Calculations on the gas-phase dissociative electron attachment e⁻ + ZrCpCl → ZrCl⁻ + Cp with r2SCAN-D4//ωB97X-D3(BJ) (remark: not checked against measurements) yield a thermochemical threshold energy at 0 K of 3.85 eV.
Calculations on tetragonal P42/nmc HfO2 co-doped with Sc on 3.12% of cation sites and H on 1.56% of anion sites (fully relaxed, single Hf31ScO63H SQS) with DFT (r2SCAN) (remark: the same calculation in r2SCAN+rVV10 missed its lab check; functionals disagree widely) yield a mean static permittivity (at fixed strain) of 118.5, a lowest principal static permittivity (at fixed strain) of 17.2, a middle principal static permittivity (at fixed strain) of 160.8 and a highest principal static permittivity (at fixed strain) of 177.7.
With DFT (r2SCAN), we obtain for hafnium on the silver sublattice at the γ_us configuration for (111) slip by 1/6[11-2] in cubic metallic silver (space group Fm-3m) a Bader charge of Hf (on the site nearest the fault plane) of 1.64 e, a distance from Hf to its nearest atom (on the site nearest the fault plane) of 2.856 Å, a Bader charge of Hf (far from the fault) of 1.64 e, a distance from Hf to its nearest atom (far from the fault) of 2.91 Å and a relaxation volume (far from the fault) of 3.3 Å³.
Calculations on the etch reaction MgF2(s) + CO(g) → MgF2(CO)(g) of bulk MgF2 (space group P42/mnm) with ωB97M-V//r2SCAN+rVV10 (remark: only r2SCAN+rVV10 has a lab check's verdict) yield an overall reaction energy per atom removed of 3.77 eV.
Calculations on the splitting of surface-bound Si3H8 into adsorbed SiH3SiH2SiH2 and one hydrogen adatom on the silicon-terminated (111) face of C54-structure TiSi2 precovered with 8.8 extra silicon atoms per square nanometer (A = 1.36 nm²) with rev-vdW-DF2 (remark: this method missed its lab check on clean surfaces' barriers) yield an activation barrier from the adsorbed reactant of 0.82 eV, a reverse activation barrier from the separately adsorbed products of 1.43 eV and an energy of the transition state relative to the gas-phase reactant of 0.31 eV.
With ωB97M-V//ωB97X-D3(BJ), we obtain for gaseous Co(CO)2(NO)(N2) (name: dicarbonyl(dinitrogen)(nitrosyl)cobalt) (remark: not checked against measurements; spin-contaminated) an adiabatic ionization energy of 7.28 eV, a vertical electron affinity of 0.37 eV, an adiabatic electron affinity (the anion is in loosely held pieces) of 1.17 eV and an anion vertical detachment energy (the anion is in loosely held pieces) of 2.01 eV.
With ωB97M-V//ωB97X-D3(BJ), we obtain for the gas-phase dissociation RhCp(CO)(py)⁻ → RhCp(CO)⁻ + pyridine (py: pyridine) (remark: not checked against measurements) a dissociation energy at 0 K of 0.39 eV.
With optB88-vdW//r2SCAN+rVV10, we obtain for MoCl5 adsorbed on a full inhibitor layer of acetic acid (bound by AcOH + OH* → C2H3O2* + H2O; 5.7 per nm²) on OH-covered wurtzite CoO(0001) (5.7 bridging OH/nm²) as a model for the native oxide on Co (supercell area of 1.40 nm²) (remark: not checked against measurements; its electronic state is in doubt; the adsorbed precursor is ionized, so this holds only at about one per cell; this method nearly closes the oxide's gap) a molecular adsorption energy (negative if bound) of -1.11 eV.
With r2SCAN+rVV10, we obtain for Pd grown pseudomorphically on Rh(100) (3 monolayers) a work function of 5.22 eV, a shortest distance from the first layer to substrate Rh of 2.73 Å, a Bader charge per atom of the first layer of -0.03 e, a magnitude of the top layer's Hirshfeld spin moment per atom of 0.00 μB and a top layer's d-band centre relative to the Fermi level of -1.79 eV.
With transition-state theory on r2SCAN+rVV10, we obtain for tricarbonyl(cycloheptatriene)molybdenum adsorbed on a full inhibitor layer of bis(dimethylamino)dimethylsilane (bound by SiMe2(NMe2)2 + H* → SiC4H12N* + C2H7N; 1.8 per nm²) on a-Al2O3 with an OH site density of 7.2 sites/nm² (supercell area of 1.11 nm²) (remark: not checked against measurements; one patch of a glass that a learned potential made; the slab has a lower form; with estimated vibrations) a Arrhenius activation energy of molecular desorption (250 °C) of 0.56 eV, a log10 of the prefactor of molecular desorption in s⁻¹ (250 °C) of 17.9, a log10 of the rate constant of molecular desorption in s⁻¹ (150 °C) of 11.2 and a log10 of the rate constant of molecular desorption in s⁻¹ (250 °C) of 12.5.
Calculations on the nitrogen–oxygen complex (N_Ge–O_i) in germanium (lowest-energy configuration for each charge state) with DFT (r2SCAN) yield a transition level above valence band (0/-1) of 0.16 eV, a pressure coefficient of the transition level's height above the valence band (0/-1) of -3 meV/GPa and a pressure coefficient of the transition level's depth below the conduction band (0/-1) of 49 meV/GPa.
With LDA on r2SCAN+rVV10 geometries, we obtain for an unsupported (101) nanosheet comprising 8 cationic layers of orthorhombic Pca21-Hf0.5Zr0.5O2 (2 H2O adsorbed for every 37 Å² of each face, alternately stacked Hf and Zr planes, polar direction parallel to c) (remark: not checked against measurements; includes the effect of the field from its faces' net charge; it may have no barrier to the lower form; only metastable) an excess energy per surface area (mean of both faces, relative to the crystal and free H2O at 0 K) of 0.352 J/m² and an energy relative to the bulk monoclinic (P21/c) phase and free H2O at 0 K of 144.4 meV per cation.
Calculations on gaseous AlH(SMe) (name: hydrido(methanethiolato)aluminium) with ωB97M-V//ωB97X-D3(BJ) yield a Al 3p share of the orbital emptied by vertical ionization of 40 %, a Al 3s share of the orbital emptied by vertical ionization of 29 %, a S 3p share of the orbital emptied by vertical ionization of 15 %, a H 1s share of the orbital emptied by vertical ionization of 9 %, a share of the orbital emptied by vertical ionization that lies outside the free atoms' occupied shells of 8 % and a root-mean-square radius of the orbital emptied by vertical ionization of 1.9 Å.
Calculations on the reaction O-H* + MoCl5 → O-MoCl4* + HCl at a full inhibitor layer of acetylacetone (enol) (bound by Hacac + OH* → C5H7O2* + H2O; 3.3 per nm²), less one molecule per cell, on a-HfO2 with an OH site density of 6.7 sites/nm² (A = 1.19 nm², P = 10 Pa) with transition-state theory on rev-vdW-DF2//r2SCAN+rVV10 (remark: not checked against measurements; one patch of a glass that a learned potential made; with estimated vibrations) yield a Arrhenius activation energy of the reaction from the adsorbed state (400 °C) of 0.68 eV, a log10 of the rate constant of the reaction from the adsorbed state in s⁻¹ (400 °C) of 7.0, a log10 of the reverse rate constant in s⁻¹ (400 °C) of 6.7 and a log10 of the reaction probability per collision (400 °C) of -5.3.
Calculations on GaN (space group P63mc) doped with 1.2×10²¹ cm⁻³ Si (2.78% of the N sublattice) (non-SOC calculation, ordered array of neutral impurities, host at its undoped r2SCAN lattice constants) with HSE06 on r2SCAN geometries (remark: not checked against measurements; the valence band edge is ill-defined) yield a calculated mean energy of the second-lowest majority-spin impurity band in the gap (above the valence band edge) of 0.87 eV, a calculated bottom of the second-lowest majority-spin impurity band in the gap (above the valence band edge) of 0.73 eV, a calculated top of the second-lowest majority-spin impurity band in the gap (above the valence band edge) of 1.06 eV, a filling of the second-lowest majority-spin impurity band in the gap of 100 %, a share on Si of the second-lowest majority-spin impurity band in the gap of 23 % and a share on Si's neighbors of the second-lowest majority-spin impurity band in the gap of 26 %.
Calculations on the Zr atom adsorbed on Si-terminated C49-ZrSi2(021) (ideal, unreconstructed surface) with RPBE + transition-state theory with r2SCAN vibrations (remark: the same calculation in r2SCAN missed its lab check on pure metals' adatoms; a lower path may exist; a lower form of the defect may exist; uses lower magnetic states in which it wasn't relaxed; another, rearranged cut of this plane is lower; this ideal face wouldn't be stable in equilibrium) yield a log10 of the defect's own diffusion coefficient in cm²/s at 300 °C (across [100]) of -15.9, a log10 of the surface mass-transport diffusivity δD in cm³/s at 100 °C (across [100], stoichiometric crystal) of -55.4, a log10 of the surface mass-transport diffusivity δD in cm³/s at 300 °C (across [100], stoichiometric crystal) of -39.3 and a log10 of the surface mass-transport diffusivity δD in cm³/s at 400 °C (across [100], stoichiometric crystal) of -34.8.
With ωB97M-V//ωB97X-D3(BJ), we obtain for the reaction NbFCl4(g) + e⁻ → NbCl4⁻(g) + F(g) (remark: not checked against measurements) a thermochemical threshold energy at 0 K of 1.72 eV.
Calculations on cobalt at an interstitial site (Co_i) in magnesium monoxide with DFT (r2SCAN) (remark: a lower state may be missing) yield a local moment on the Co atom (charge +2, in its PAW sphere) of 2.33 μB, a local moment on the Co atom (charge +1, in its PAW sphere) of 1.76 μB and a local moment on the Co atom (charge 0, in its PAW sphere) of 0.95 μB.
With r2SCAN+rVV10, we obtain for the etch step (*Si)2GeCl2 + Cl2(g) → (*Si)GeCl3 + *SiCl (Cl2 breaking the Ge-Si back bond; once the site has reacted with 1 Cl2) on Si0.5Ge0.5(100)-(2×1) with one Cl per dimer atom (initial Ge site coordination: 2 Cl at 2.14/2.24 Å + 2 Si at 2.37/2.46 Å, A_cell = 1.22 nm²) (remark: includes the strain of a crowded layer; one random arrangement of the alloy) a length of the new Ge-Cl bond in the product of 2.17 Å and a length of the new Si-Cl bond in the product of 2.10 Å.
With optB88-vdW//rev-vdW-DF2, we obtain for MoO2Cl(a) → MoOCl(a) + O(a) on the Mo(111) facet (remark: this method puts whole depositions too far uphill) a reaction energy (each species adsorbed separately) of 0.35 eV.
With RPBE//r2SCAN+rVV10, we obtain for the reaction Zn* + F* + C2H6(g) → Zn(C2H5)* + HF(g) at a top Zn atom (originally bonded to 5 F) on ZnF2(110) facet (cell area 1.65 nm²) (remark: not checked against measurements; a state may be metastable) a reaction energy of the ligand's uptake of 2.42 eV.
Calculations on MoO2Cl2 adsorbed on a full inhibitor layer of trimethoxy(phenyl)silane (bound by SiPh(OMe)3 + H* → SiC8H11O2* + CH4O; 2.1 per nm²), less one molecule per cell, on a-SiO2 with an OH site density of 4.1 sites/nm² (supercell area of 1.45 nm²) with HSE06-D3(BJ)//r2SCAN+rVV10 (remark: not checked against measurements; one patch of a glass that a learned potential made; the reference layer relaxed to a lower form; the slab has a lower form) yield a molecular adsorption energy (negative if bound) of -1.10 eV.
With PBE0-D3(BJ) on r2SCAN+rVV10 geometries, we obtain for the reaction Si-Si + H2O → Si-OH + H-Si of one molecule with one Si-Si bond in Si-rich hydrogenated amorphous silicon nitride (a-SiN:H, 13 at.% H, Si52N56H16 supercell) (at one representative 2.5 Å bond, attacked Si coordinated to 3 N and 1 Si, leaving Si coordinated to 3 N and 1 Si at 81°, 109° and 133° to that bond) (remark: the glass is a bond-switching model; the attacked bond doesn't fully break) a calculated gap of the cell at Γ (at the transition state) of 4.20 eV and a calculated gap of the cell at Γ (in the product) of 4.13 eV.
With ωB97M-V/C-PCM//B3LYP-D4 with no outer waters, we obtain for the reaction [FeF(H2O)5]⁺ + F⁻ ⇌ [FeF2(H2O)4] + H2O in aqueous solution (remark: the same calculation in ωB97M-V/SMD missed its lab check) a log10 of the binding constant at 25 °C of 14.4.